DFT results

formula & symmetry & functional & result \\
\hline
Mg4VO5 & I4/m & hybrid DFT (HSE06) & calculated energy band gap 3.2 eV \\
CoSi$_2$Bi & P$\bar{3}$ & r2SCAN+rVV10 & ΔE$_f$ -0.3 eV/atom \\